compound & case & functional & remark & electrostatic potential offset of the upper vacuum from the lower vacuum at path coordinate s = 0.35 Å [V] & electrostatic potential offset of the upper vacuum from the lower vacuum at path coordinate s = 0.69 Å [V] & electrostatic potential offset of the upper vacuum from the lower vacuum at path coordinate s = 1.05 Å [V] & electrostatic potential offset of the upper vacuum from the lower vacuum at path coordinate s = 1.4 Å [V] & electrostatic potential offset of the upper vacuum from the lower vacuum at path coordinate s = 1.75 Å [V] & electrostatic potential offset of the upper vacuum from the lower vacuum at path coordinate s = 2.12 Å [V] \\
\hline
α-In₂Se₃-type monolayer of Al₂SSe₂ (S-Al-Se-Al-Se from the bottom) & reaction coordinate s = path length over all atoms, coherent switching at fixed lattice starting with the fourfold metal below and sixfold above, polar form: fourfold metal below & r2SCAN+rVV10 & not checked against measurements & -2.00 & -1.85 & -1.63 & -1.31 & -0.91 & -0.40 \\